Computed values

AgBe₃AlS₅ (P31m) by DFT-r2SCAN -> net moment 0.00 μB/atom
ordered Mg₀.₅Zn₀.₅Te (F4̄3m) by DFT-r2SCAN -> net moment 0.00 μB/atom
ordered CsSnBr₀.₅Cl₂.₅ (P2₁/c) by r²SCAN+rVV10 -> net moment 0.00 μB/atom
La2Mg (I4/mmm) by DFT-PBEsol -> net moment 0.00 μB/atom
Rb2Hg3PbBi4 (P4mm) by DFT-r2SCAN -> net moment 0.00 μB/atom
NASICON-type RbTi₂(PO₄)₃ by r²SCAN+rVV10 -> net moment 0.00 μB/atom
BeBrCl (Pmm2) by r²SCAN+rVV10 -> net moment 0.00 μB/atom
SrAg₄Cd₂ (I4/mmm) by DFT-r2SCAN -> net moment 0.00 μB/atom